PET-OMat-S (machine-learned potential) run on ordered Zr0.5Ti1.5Te2P, atomically thin sheet, +4.5% biaxial strain in its plane finished: ΔE vs. the undeformed cell = 33.89 meV/atom, average in-plane stress (tensile positive) = 4.803 N/m
SCAN run on Ga2SeTe2 (#160), on the lattice of Sb2SeTe2 finished: density of states N(E) averaged over approximately E_F ± 0.2 eV = 0.509 states/eV per atom
TPSS run on Hf3Zr2CN4 (#160), on the lattice of Hf3Ti2CN4 (remark: doubtful) finished: density of states N(E) averaged over approximately E_F ± 0.2 eV = 0.287 states/eV per atom
rev-vdW-DF2 run on Ti3Pt (#223) finished: density of states N(E) averaged over approximately E_F ± 0.2 eV = 1.229 states/eV per atom
PET-OMat-S (machine-learned potential) run on ordered In0.25Ga0.25Al0.5N (#111) finished: minimum optical phonon frequency ω_min at the Γ point (imaginary modes negative) = 153.3 cm^-1
PET-OMat-S (machine-learned potential) run on PtCoO2 delafossite, +2% uniaxial strain along [0001] finished: ΔE vs. the undeformed cell = 6.554 meV/atom, longitudinal stress in uniaxial tension (+) or compression (−) = 9.866 GPa
PBE+SOC run on Ti3Nb3Al2C4 (#164) finished: density of states N(E) averaged over approximately E_F ± 0.4 eV = 0.322 states/eV per atom
PET-OMAD-S+D3(BJ) (machine-learned potential) run on In4Te2SeS (P3m1) (remark: without LO-TO splitting) finished: top zone-centre optical mode = 246 cm^-1
PET-OMAD-S+D3(BJ) (machine-learned potential) run on 3R-CuYO2, +4.5% shear strain between [0001] and [1-100] finished: ΔE vs. the undeformed cell = 1.463 meV/atom, shearing stress (τ) = 0.507 GPa
PET-MAD-S 1.6 (machine-learned potential) run on In2AlN3 (#156) finished: volume = 13.8 Å3/atom
DFT-LDA run on In2Te5 (I4/m) finished: calculated direct band gap = 0.818 eV
GGA-PBE run on In4Ga3P2As5 (#160), -2.4% biaxial strain in the (0001) plane finished: cell parameter a = 4.094 Å, unit cell dimension c = 73.22 Å, ρ = 5.179 g/cm³, average distance from each atom to its closest neighbor = 2.516 Å, minimum first-shell coordination distance d_min of Ga = 2.471 Å, longest Ga–neighbour distance in the first coordination sphere = 2.501 Å
DFT-LDA run on Sr6PbSnO2 (P4/mmm), -2% uniaxial strain along [100] finished: ΔE vs. the undeformed cell = 3.401 meV/atom, longitudinal stress in uniaxial tension (+) or compression (−) = -2.101 GPa
PBE+D3(BJ) run on ordered InTe0.25Se0.625S0.125, atomically thin sheet finished: CBM effective mass = 0.18 mₑ
HSE run on stannite Cu2CdSnSe4 (#121) finished: calculated band gap = 0.58 eV; vs measured: band gap 0.96 eV (tetragonal)
GGA-PBEsol run on 4H-GeC, -2% biaxial strain in the (0001) plane finished: minimum optical phonon frequency ω_min at the Γ point (imaginary modes negative) = 117.1 cm^-1
GGA-PBE run on ordered Sc0.25Ga0.25Al0.5N (#111), +2.25% shear strain between [001] and [100] finished: calculated band gap = 2.99 eV
PBE+U run on Ca3Os2MnO9 (#63) finished: cell parameter a = 5.711 Å, cell parameter along the b axis = 9.686 Å, unit cell dimension c = 13.69 Å
DFT-LDA run on SnMoS2Se2 (#187), +1% biaxial strain in the (0001) plane finished: calculated band gap = 0.00 eV
HSE06@PBE run on ordered W0.5Mo0.5O3 (#225), +2.4% biaxial strain in the (001) plane, other dimensions held (remark: doubtful: the smearing may have much effect on the result) finished: calculated band gap = 1.61 eV
r²SCAN run on CuGaS2 (#123), +3% uniaxial strain along [001] finished: density of states N(E) averaged over approximately E_F ± 0.2 eV = 0.384 states/eV per atom, mean carrier speed at the Fermi energy = 6.651 10⁵ m/s, ΔE vs. the undeformed cell = 6.255 meV/atom, longitudinal stress in uniaxial tension (+) or compression (−) = 3.818 GPa
DFT-LDA run on zinc-blende BP (F-43m) finished: ρ = 3.049 g/cm³, average distance from each atom to its closest neighbor = 1.948 Å, cell parameter a = 4.499 Å, mean bond length between the B site and its 4 nearest neighbours = 1.948 Å; vs measured: density 2.9 g/cm³, a = 4.538 Å (sphalerite, 298 K, low-temperature form)
PBE+D3(BJ) run on Li2Be2CSe (#99) finished: ρ = 3.178 g/cm³, average distance from each atom to its closest neighbor = 2.085 Å, cell parameter a = 3.325 Å, unit cell dimension c = 5.809 Å, mean bond length between the Se site and its 13 nearest neighbours = 2.734 Å
MS2 run on Sr2CrN3 (#2), at 12 GPa (remark: doubtful) finished: directional harmonic mean hole mass ⟨1/m_h*⟩⁻¹ = 2.636 mₑ